Simulation summary

Crystal & Case & Method & Remark & Result \\
\hline
polar orthorhombic (Pca21) ZrO2 with Al on 6.25% of the cation sites and compensating vacancies on 1.56% of the O sites & stress-free, one quasi-random Zr30Al2O63 cell & PBEsol & - & mean static relative permittivity at constant strain 31.2; static relative permittivity εr along the long axis a at constant strain 22.3; static relative permittivity εr along the b axis at constant strain 29.8; polar-axis (c) static dielectric constant, strain-clamped 41.4 \\
tetragonal (P42/nmc) HfO2 with Al on 6.25% of the cation sites and Nb on 6.25% of the cation sites & clamped to the polar phase's (001) plane at +2% biaxial strain, in its own lowest orientation, one quasi-random Hf28Al2Nb2O64 cell & r2SCAN+rVV10 & this method missed its lab check; the tetragonal cell is distorted, and is tetragonal only on average & mean static relative permittivity at constant strain 23.8; ε⊥ at constant strain (4-fold axis in-plane) 27.1; lowest eigenvalue of the clamped static dielectric tensor 16.6; intermediate principal static κ at fixed strain 25.0; largest principal static εr at constant strain 29.8 \\
tetragonal (P42/nmc) HfO2 with Mo on 6.25% of the cation sites and compensating vacancies on 3.12% of the cation sites & stress-free, one quasi-random Hf29Mo2O64 cell & r2SCAN+rVV10 & this method missed its lab check; the tetragonal cell is distorted, and is tetragonal only on average & mean static relative permittivity at constant strain 37.5; lowest eigenvalue of the clamped static dielectric tensor 20.2; intermediate principal static κ at fixed strain 40.4; largest principal static εr at constant strain 52.0 \\
polar Pca2₁ phase of Hf₀.₅Zr₀.₅O₂ with 9.38 cat.% Sr and compensating vacancies on 4.69% of O sites & σ = 0, single SQS configuration, Zr₁₅Hf₁₄Sr₃O₆₁ & LDA & - & mean static relative permittivity at constant strain 25.1; static relative permittivity εr along the long axis a at constant strain 21.7; static relative permittivity εr along the b axis at constant strain 24.8; polar-axis (c) static dielectric constant, strain-clamped 28.9 \\
polar orthorhombic (Pca21) Hf₀.₅Zr₀.₅O₂ with Ce on 6.25% of the cation sites & (111) film, εxx = εyy = -2%, single SQS cell (Hf₁₅Zr₁₅Ce₂O₆₄) & r2SCAN+rVV10 & not checked against measurements & mean static relative permittivity at constant strain 23.1; film k value (static, out-of-plane, fixed strain) 24.5; tr(ε∞)/3 5.04; static relative permittivity εr along the long axis a at constant strain 20.0; static relative permittivity εr along the b axis at constant strain 24.3; polar-axis (c) static dielectric constant, strain-clamped 25.0 \\
monoclinic HfO₂ (P21/c), 75% Zr on cation sites, with adjacent dopant planes stacked along the polar phase's c axis & no applied stress or strain, modeled with a Zr₂₄Hf₈O₆₄ cell & HSE06 & - & mean static relative permittivity at constant strain 18.6; lowest eigenvalue of the clamped static dielectric tensor 15.7; intermediate principal static κ at fixed strain 19.2; largest principal static εr at constant strain 21.0 \\
t-ZrO₂:Be (P42/nmc) with 3.12% Be on the cation sublattice and 1.56% charge-compensating V_O on the O sublattice & film constrained in plane to the (111) net of the polar phase, biaxially strained by 0%, own lowest-energy orientation, alloy modeled by one Zr₃₁BeO₆₃ SQS & r2SCAN & the same calculation in r2SCAN+rVV10 missed its lab check & mean static relative permittivity at constant strain 45.0; out-of-plane static permittivity at fixed strain, fourfold axis about 55° from the film normal 41.3; lowest eigenvalue of the clamped static dielectric tensor 19.8; intermediate principal static κ at fixed strain 51.8; largest principal static εr at constant strain 63.4 \\
tetragonal P42/nmc ZrO₂ with Ga substituting 3.12% of the cation sites and F substituting 1.56% of the anion sites & σ = 0, single SQS configuration, Zr₃₁GaO₆₃F & PBEsol & the same calculation in r2SCAN+rVV10 missed its lab check & mean static relative permittivity at constant strain 52.7; lowest eigenvalue of the clamped static dielectric tensor 19.5; intermediate principal static κ at fixed strain 67.7; largest principal static εr at constant strain 70.9 \\